1. Al1 Cu1 V2 in P4/mmm: RPA@r2SCAN formation energy per atom -0.15 eV/atom